r²SCAN predicts that Co₂₃Rh₂₄AgAs₂₄ (space group #6) has a modulus of rigidity of 57 GPa and a tensile modulus of 156 GPa.
r2SCAN+U predicts that Rb₁₆Fe₁₅PdF₄₈ (space group #69) has a modulus of rigidity of 32 GPa and a tensile modulus of 83 GPa.
r2SCAN+rVV10 predicts that AgOF (space group #71) has a modulus of rigidity of 15 GPa and a tensile modulus of 41 GPa.
r2SCAN+rVV10 gives ZrTiS6 (space group Pm) a modulus of rigidity of 26 GPa and a tensile modulus of 66 GPa.